r²SCAN predicts that orthorhombic Sr2AuO3 (Immm, no. 71) has a CIELAB lightness L* of 56, a CIE a* of 13, a color parameter b* of 8 and a metric chroma C*ab of 15. HSE predicts that hexagonal RbLuO2 (P63/mmc, no. 194) has a calculated energy band gap of 5.2 eV. r²SCAN predicts that Sr2ZnSi (Amm2) has a CIELAB lightness L* of 69, a CIE a* of 4, a color parameter b* of 0.00 and a metric chroma C*ab of 4. r²SCAN+rVV10 gives trigonal Hf(SeO4)2 (P-3m1, no. 164) an energy above the ground-state hull of 31 meV per atom, an E_coh per atom of 4.66 eV atom⁻¹, a theoretical density of 4.86 g/cm³ and a heat of formation with spin-orbit effects included of -1.487 eV atom⁻¹.